Simulation summary

Compound, System, Method, "Shortest O–Mo distance between the molecule and the surface (O in the molecule, Mo in the surface) [Å]", Smallest adsorbate–substrate Mo–Mo separation [Å], Height of the precursor Mo atom above the topmost heavy atom of the undisturbed layer [Å], q_Bader of the adsorbed molecule [e]
clean Mo(110), "MoOF4 adsorbed on a full inhibitor layer of bis(dimethylamino)dimethylsilane (bound by SiMe2(NMe2)2 → SiC6H17N2* + ½ H2; 2.0 per nm²), less one molecule per cell,, supercell area of 1.54 nm²", r2SCAN+rVV10, 2.05, 2.60, -2.7, -2.41